At the r2SCAN on HSE06 geometries level, the B_Si defect in quartz (silicon(IV) oxide) (space group P3₂21, No. 154) (charge 0, spin 1/2, about C1 symmetry, nucleus: Si with 4 O at 1.61 to 1.62 Å, 4.18 Å from the atom with the most spin) (remark: the isotropic part lacks core polarization) shows an isotropic part of the ²⁹Si hyperfine tensor of 1.36 MHz and a silicon-29 dipolar hyperfine coupling constant (A∥ − A_iso)/2 of -0.17 MHz. At the PBEsol on HSE06 geometries level, S on Si's site in diamond cubic Si (space group Fd-3m) (charge +1, spin 1/2, about C3v symmetry, nucleus: Si with 3 Si at 2.35 Å and 1 S at 2.42 Å, 3.97 Å from the atom with the most spin) (remark: the isotropic part lacks core polarization) shows an isotropic part of the ²⁹Si hyperfine tensor of -15.7 MHz and a silicon-29 dipolar hyperfine coupling constant (A∥ − A_iso)/2 of -9.04 MHz. At the PBEsol on HSE06 geometries level, the F_C defect in 4H-carborundum (4H polytype, charge +2, spin 1/2, on the quasi-cubic site of C, about Cs symmetry, nucleus: Si with 4 C at 1.88 to 1.89 Å, 3.14 Å from the atom with the most spin) (remark: this charge is never the stable one; the isotropic part lacks core polarization) shows an isotropic part of the ²⁹Si hyperfine tensor of -104 MHz and a silicon-29 dipolar hyperfine coupling constant (A∥ − A_iso)/2 of -1.24 MHz. At the HSE06 level, a nearest-neighbor V_N–Hᵢ pair in beta-trisilicon tetranitride (space group P6₃/m, No. 176) (charge -3, spin 1/2, on the N site with 3 Si at a mean 1.74 Å, about Cs symmetry, nucleus: Si with 4 N at 1.69 to 1.77 Å, 3.41 Å from the atom with the most spin) (remark: the isotropic part lacks core polarization) shows an isotropic part of the ²⁹Si hyperfine tensor of -44.3 MHz and a silicon-29 dipolar hyperfine coupling constant (A∥ − A_iso)/2 of -2.20 MHz.